## Ta2W2Co (I4/mmm)
PET-OMat-S (machine-learned potential) results
remark: not the ground state
c44: 73.74 GPa
VRH Poisson's ratio: 0.351
speed of sound (longitudinal, polycrystalline): 4.534 km s⁻¹
v_t (polycrystal): 2.175 km s⁻¹
Debye temperature from elastic constants: 289.3 K

## tetragonal CHN (I4mm), at 0.5 gigapascals
vdW-DF-cx results
theoretical E_g: 6.18 eV

## HfSiGe2O8 (C2/m)
PBEsol results
reciprocal of the direction-averaged inverse hole effective mass: 1.550 m0
Voigt–Reuss–Hill shear modulus: 132.5 GPa
VRH Young's modulus: 335.4 GPa
VRH Poisson's ratio: 0.266
speed of sound (longitudinal, polycrystalline): 7.786 km s⁻¹

## BeMg2SeTe2 (Imm2)
HSEsol results
theoretical minimum vertical band gap: 2.405 eV
median energy of optical transitions: 6.035 eV

## Co7CuNi2 (P3m1)
r2SCAN results
magnetization M: 1.39 μB per atom

## TiFe3Al2 (P4/mmm)
r2SCAN results
theoretical E_g: 0.00 eV

## In6Rh2Pt (P-3m1)
r2SCAN results
calculated density: 9.428 g/cm^3
average nearest-neighbour interatomic distance: 2.727 Å
unit cell dimension a: 4.483 Å
unit-cell parameter c: 11.03 Å
average In-site bond length (first coordination sphere): 3.263 Å

## RbLi2YCl6 (R-3)
r2SCAN results
remark: doubtful
reciprocal of the direction-averaged inverse hole effective mass: 1.577 m0

## Na3AsS4 (I-43m)
v2-sregTM results
theoretical E_g: 1.93 eV

## zircon-type GdVO4
PBEsol results
unit cell dimension a: 7.190 Å
unit-cell parameter c: 6.300 Å
calculated density: 5.551 g/cm^3
average nearest-neighbour interatomic distance: 1.814 Å
minimum first-shell distance around Gd: 2.328 Å
maximum distance from Gd to its first-shell neighbors: 2.444 Å
experiment: a = 7.211, c = 6.35 Å (zircon type, X-ray diffraction), density = 5.48 g/cm³ (zircon, single crystal)

## AgHgSI (Pmma)
WC results
conduction-band effective mass: 0.24 m0

## NbNi5 (F-43m)
MACE-MPA-0 (machine-learned potential) results
speed of sound (longitudinal, polycrystalline): 6.506 km s⁻¹
v_t (polycrystal): 3.454 km s⁻¹
Debye temperature from elastic constants: 500.8 K